Computed values

formula, space group, system, theory, remark, substitution energy [eV]
CsPH, P1, "Rb substituting for Cs (10-fold site), 1 in 12", r2SCAN, -, 0.1
CsAgTeS3, P21/c, "Cd substituting for Ag, 1 in 4", PBEsol, -, -0.2
SnSe, I4/mmm, "S substituting for Se, 1 in 18", MACE-MPA-0 (machine-learned potential), -, 0.0
Na2PbMnCl6, R3, "Br substituting for Cl (site 1 of 2), 1 in 24", HSE06, -, 0.4
HgTe, P3221, "Al substituting for Hg, 1 in 12", PBEsol, -, -0.2
La₂Te₃MoO₁₂, "Pnma, #62", "Te-site Sb (SbTe) (6-fold site), 1 in 12", HSE06, -, 0.3
Mn2PtGe, P4/mmm, "In substituting for Ge, 1 in 8", optPBE-vdW, doubtful: it includes the strain energy of another functional's geometry, 0.4
TiCrAs, "P6̄2m, #189", "As-site Al (AlAs) (next to 6 Cr and 3 Ti), 1 in 9", MACE-MPA-0 (machine-learned potential), -, 1.7